Computed values

W2Mo (P-3m1), neutral W vacancy, 27-atom cell, Mo-rich by PET-OMAD-S (machine-learned potential) -> energy of formation 3.4 eV
SrPd2Ge2 (I4/mmm), neutral Sr interstitial, 25-atom cell, from the pure elements by LAK (remark: doubtful: it includes the strain energy of another functional's geometry) -> energy of formation 5.2 eV
PZT 50/50 (Pmm2, orthorhombic), neutral oxygen self-interstitial, relative to the pure elements, supercell of 30 atoms by revTPSS (remark: doubtful: it includes the strain energy of another functional's geometry) -> energy of formation 0.9 eV
AlGaSc₂O₆ (R3, rhombohedral), neutral scandium vacancy (site 2 of 2), relative to the pure elements, supercell of 40 atoms by DFT (LDA) (remark: doubtful: it includes the strain energy of another functional's geometry) -> energy of formation 13.5 eV
In5Ga3Se5S3 (P1), neutral Ga vacancy (site 1 of 3), 32-atom cell, from the pure elements by optB86b-vdW (remark: doubtful: it includes the strain energy of another functional's geometry) -> energy of formation 2.5 eV
NiSi₃P₄ (Fmm2, orthorhombic), neutral lithium at an interstitial site, referenced to the elemental phases, 32 atoms per supercell, biaxial ε∥ = +0.75% in (110) by DFT-PBEsol -> energy of formation 0.3 eV
LaB₁₂Pb (P4/mmm, tetragonal), neutral boron vacancy (site 1 of 3), relative to the pure elements, supercell of 28 atoms by MACE-MPA-0 (machine-learned potential) -> energy of formation 2.6 eV
Nb₃TaAsP₃ (Pmm2, orthorhombic), neutral niobium vacancy (next to 4 As and 2 P), relative to the pure elements, supercell of 32 atoms by PET-OMat-S (machine-learned potential) -> energy of formation 3.1 eV